Be3HgS2Se2 in R3m, (11-20) surface, 9.1 Å film by PBE -> electron affinity 3.78 eV
α-quartz beryllium fluoride (0001) in P3121, no. 152, 8.8 Å film by PBE+D3 -> electron affinity 2.47 eV